Simulation summary

TiNb5Ta2C6 [Amm2, #38] by r²SCAN+SOC (remark: doubtful: it includes the strain energy of another functional's geometry) → ΔE_mix vs. Cmcm Ti3TaC3 and Cmcm Nb3TaC3 -7.670 meV per atom
Ti5NbTa2C6 [Amm2] by r²SCAN+SOC (remark: doubtful: it includes the strain energy of another functional's geometry) → ΔE_mix vs. Cmcm Ti3TaC3 and Cmcm Nb3TaC3 -15.98 meV per atom